Ni₃Ag₂Cu₂ (C2/m)
functional: GGA-PBEsol
mean Ni-site bond distance (CN = 12): 2.528 angstrom